Computed values

## La1 N4 Th3 [Cmmm], (201) slab
r2SCAN+rVV10 results
γ_surf: 1.26 J m-2

## AlB2-type BaGa2, (0001) slab
r2SCAN+rVV10 results
γ_surf: 0.98 J m-2

## Al2 Mo1 Zn1 [I4/mmm], (100) slab
r2SCAN results
γ_surf: 2.15 J m-2

## Ir1 O4 Sn1 [Cmmm], (310) slab
r2SCAN results
γ_surf: 1.56 J m-2

## chalcopyrite ZnSiP2 [I-42d], (101) surface
r2SCAN+rVV10 results
γ_surf: 1.21 J m-2

## Cu1 La3 S7 Si1 [P6_3], (10-10) slab
r2SCAN results
γ_surf: 0.66 J m-2

## F14 K5 Sc3 [P4/mnc], (001) slab
r2SCAN results
remark: may be polar
γ_surf: 1.13 J m-2

## beta-silver metavanadate [Cm], (010) slab
r2SCAN results
γ_surf: 0.68 J m-2

## Al2 Bi6 Ca5 [Pbam], (100) slab
r2SCAN results
γ_surf: 0.53 J m-2

## SC16 GaAs [Pa-3], (210) surface
r2SCAN results
γ_surf: 0.66 J m-2
expt.: GaAs (F-43m): surface energy = 0.87 J/m² ((110) face, fracture energy, fracture experiments)

## Ti2GaN MAX phase, (10-12) slab
r2SCAN results
γ_surf: 2.15 J m-2

## La3Mn2Sb3O14 [R-3m], (11-20) surface
r2SCAN results
remark: may be polar
γ_surf: 1.06 J m-2

## O13 Pb4 Sb2 Ti2 [P1], (001) slab
r2SCAN+rVV10 results
γ_surf: 1.08 J m-2

## P2Cl4 (diphosphorus tetrachloride) [P2_1/c], (110) slab
r2SCAN+rVV10 results
γ_surf: 0.13 J m-2

## Ge1 Si7 [P-43m], (211) slab
r2SCAN+rVV10 results
γ_surf: 1.67 J m-2

## MnFe4Ga [P-3m1], (10-12) surface
r2SCAN results
γ_surf: 2.12 J m-2

## B1 Br1 Mg2 N2 [C2/c], (22-1) slab
r2SCAN results
γ_surf: 0.69 J m-2

## B2 H4 Li2 O8 [P2_1/c], (100) slab
r2SCAN+rVV10 results
γ_surf: 0.31 J m-2

## Ba3(AsO4)2 (barium arsenate) [R-3m], (0001) slab
r2SCAN+rVV10 results
γ_surf: 0.67 J m-2

## Bi1 Ca2 Mn1 O6 [P2_1/c], (112) slab
r2SCAN results
γ_surf: 0.68 J m-2

## Hf1 Rh3 Zr2 [P-3m1], (11-20) slab
PBEsol results
γ_surf: 1.62 J m-2

## Au1 Ba1 O2 [C2/m], (110) slab
r2SCAN results
remark: may be polar
γ_surf: 1.02 J m-2

## LaCoO3 (lanthanum cobaltite) [C2/c], (1-20) slab
r2SCAN results
γ_surf: 1.22 J m-2

## Y3CuSiS7 [P63], (30-31) surface
r2SCAN results
γ_surf: 0.75 J m-2

## Pb1 Sn1 Te2 [P4/mmm], (110) slab
r2SCAN+rVV10 results
γ_surf: 0.34 J m-2

## wolframite-type gallium tantalate [P2/c], (010) slab
r2SCAN results
γ_surf: 0.91 J m-2

## B2 Bi1 Lu1 O6 [R-3], (01-12) slab
r2SCAN results
γ_surf: 0.83 J m-2

## Th2OsSn [P21/m], (20-1) surface
r2SCAN+rVV10 results
γ_surf: 1.24 J m-2

## Al3 Fe6 Mn1 [P2_1/m], (001) slab
r2SCAN results
γ_surf: 2.08 J m-2

## Ge1 Pa3 [Pm-3m], (111) slab
r2SCAN results
γ_surf: 1.44 J m-2

## ReN2 (rhenium dinitride) [P2_1/c], (010) slab
r2SCAN results
γ_surf: 2.13 J m-2

## FeB-type manganese monoboride, (102) slab
r2SCAN results
γ_surf: 2.91 J m-2